DFT results

At the GGA-PBEsol level, HfSiC2 in P63mc (+0.5% biaxial strain in the (10-10) plane) (remark: without LO-TO splitting) shows a maximum zone-center phonon frequency (no LO-TO splitting) of 832 cm⁻¹.

At the LDA level, Ba2InSbSe5 in Cmc21 (+1.5% isotropic strain within the (001) plane) shows a hole effective mass m_h* harmonically averaged over directions of 0.576 m_e, an E_strain of 2.439 meV per atom and a half-trace of the in-plane stress tensor (compression negative) of 0.926 GPa.